We ran r2SCAN on N on O's site near the interface of SiO2 on the polar faces of Al0.25Ga0.75N (2.2 Å into the amorphous SiO2 from interface 1, the metal face, (0001), of Al0.25Ga0.75N against SiO2, at a site bonded to 2 Si) (remark: one site in one model; one charge is only metastable; includes a wider rearrangement of the stack; the same calculation in HSE06 missed its lab check) and found that its -1/-2 trap level above the Al0.25Ga0.75N valence band edge is 4.32 eV.